Relaxed structures from a DFT study of the gas-phase ligand exchange Ni(CH2CHCH2)Cp + SiH(CH3)3 → NiHCp + Si(CH2CHCH2)(CH3)3

They can include metastable forms and fragments. Learned potentials proposed many of the starting structures.

The products' complex (11 C, 20 H, 1 Ni and 1 Si atoms, singlet), relaxed in ωB97X-D3(BJ):
33
pbc="F F F"
Ni 1.285 1.07 0.388
C -0.201 -1.358 1.331
H 0.741 -1.931 1.332
H -0.825 -1.776 2.144
C 0.069 0.09 1.659
H -0.826 0.722 1.717
C 1.218 0.557 2.301
H 2.025 -0.135 2.558
H 1.194 1.496 2.861
C 0.404 2.062 -1.29
H -0.363 1.63 -1.93
C 0.194 2.865 -0.14
H -0.775 3.163 0.263
C 1.469 3.259 0.382
H 1.629 3.881 1.263
C 2.472 2.662 -0.406
H 3.548 2.748 -0.266
C 1.813 1.879 -1.422
H 2.313 1.308 -2.203
C -2.481 -0.407 -0.482
H -3.063 -0.592 -1.4
H -2.058 0.606 -0.547
H -3.183 -0.429 0.368
Si -1.135 -1.696 -0.273
H 2.035 -0.12 0.105
C -1.928 -3.389 -0.11
H -1.167 -4.168 0.064
H -2.64 -3.42 0.731
H -2.478 -3.66 -1.027
C -0.001 -1.718 -1.76
H -0.567 -1.972 -2.671
H 0.789 -2.477 -1.631
H 0.493 -0.749 -1.91
